With r2SCAN, we obtain for ScZn11Ga (C2/m) a mean atomic volume of 14.9 Å³/atom.

Calculations on PdPtAu2 (R3m) with r2SCAN yield a mean atomic volume of 16.3 Å³/atom.

Calculations on Cs2PuI2Br4 (I4/mmm) with r2SCAN+rVV10 yield a mean atomic volume of 39.5 Å³/atom.

With r2SCAN+U, we obtain for K2PaPuO6 (P4/mmm) a mean atomic volume of 16.0 Å³/atom.

Calculations on Gd2Ir2Cu (Immm) with r2SCAN yield a mean atomic volume of 19.8 Å³/atom.

With r2SCAN+rVV10, we obtain for K2MgUTe4 (P2/m) a mean atomic volume of 34.2 Å³/atom.

With r2SCAN, we obtain for ZnGaBi (F-43m) a mean atomic volume of 24.1 Å³/atom.

With r2SCAN, we obtain for Co3Ni2Pt3 (Immm) a mean atomic volume of 12.7 Å³/atom.

With r2SCAN+U+rVV10, we obtain for NaBiVCl6 (P-31c) a mean atomic volume of 25.5 Å³/atom.

With r2SCAN, we obtain for Hf2NbPt (P4/mmm) a mean atomic volume of 18.8 Å³/atom.

With r2SCAN+rVV10, we obtain for CaMgBi2 (I4/mmm) a mean atomic volume of 29.4 Å³/atom.

Calculations on Au2NiAl (P4mm) with r2SCAN yield a mean atomic volume of 14.7 Å³/atom.

Calculations on MgTaPd14 (P4/mmm) with r2SCAN yield a mean atomic volume of 15.1 Å³/atom.

Calculations on Ac3MnRe2N8 (P-3m1) with r2SCAN yield a mean atomic volume of 15.4 Å³/atom.

Calculations on Ni3MoTe4 (P-43m) with r2SCAN yield a mean atomic volume of 23.7 Å³/atom.

With r2SCAN, we obtain for BaCa3Pt (Pm-3m) a mean atomic volume of 38.2 Å³/atom.

With r2SCAN, we obtain for YCu8Zn4 (I4/mmm) a mean atomic volume of 13.5 Å³/atom.

Calculations on HfTe2 (hafnium ditelluride) (P63mc) with r2SCAN+rVV10 yield a mean atomic volume of 31.4 Å³/atom.

With r2SCAN+rVV10, we obtain for RbIn2NpI6 (R3) a mean atomic volume of 47.0 Å³/atom.

Calculations on MgZrAl (P-62m) with r2SCAN yield a mean atomic volume of 19.9 Å³/atom.

With r2SCAN, we obtain for AcUPO2 (Cmcm) a mean atomic volume of 19.3 Å³/atom.

With r2SCAN+U, we obtain for AgPuSnCl6 (P-31c) a mean atomic volume of 28.8 Å³/atom.

With r2SCAN+rVV10, we obtain for C14H12O3 (P-1) a mean atomic volume of 9.6 Å³/atom.

With r2SCAN, we obtain for Mg2Ag8Sn (C2/m) a mean atomic volume of 18.0 Å³/atom.

With r2SCAN, we obtain for Ti3Ni2Pd2As4 (Pm) a mean atomic volume of 15.6 Å³/atom.

Calculations on Ba4Ge2O (P21/m) with r2SCAN yield a mean atomic volume of 34.8 Å³/atom.

With r2SCAN, we obtain for ScAuAl (P-62m) a mean atomic volume of 18.4 Å³/atom.

Calculations on Ca2RhO4 (Pbam) with r2SCAN yield a mean atomic volume of 12.3 Å³/atom.

Calculations on LaCrFeP2 (I-4m2) with r2SCAN yield a mean atomic volume of 16.9 Å³/atom.

With r2SCAN, we obtain for Sr2Mg2Zn15 (R-3m) a mean atomic volume of 17.1 Å³/atom.

Calculations on Li2Cu2TiTe4 (C2/m) with r2SCAN+rVV10 yield a mean atomic volume of 22.3 Å³/atom.

Calculations on Ag7ZnF12 (R-3) with r2SCAN yield a mean atomic volume of 20.4 Å³/atom.